Computed values

Task: estimate the r2SCAN meta-GGA result for Ba3Zn8Al3 in Immm.
Answer: ħω_p 3.58 eV, root-mean-square Fermi velocity 4.92 ×10⁵ m/s, ρλ 19.8 ×10⁻¹⁶ Ω m², minimum plasma energy ħω_p 2.71 eV, maximum Drude plasma frequency 4.48 eV and ρλ product along the best axis 13.0 ×10⁻¹⁶ Ω m²

Q: What does r2SCAN meta-GGA give for YMg4Cu2 in Cmmm?
A: The ħω_p is 6.18 eV, the root-mean-square Fermi velocity is 7.75 ×10⁵ m/s, the ρλ is 10.4 ×10⁻¹⁶ Ω m², the minimum plasma energy ħω_p is 5.63 eV, the maximum Drude plasma frequency is 6.46 eV and the ρλ product along the best axis is 9.62 ×10⁻¹⁶ Ω m².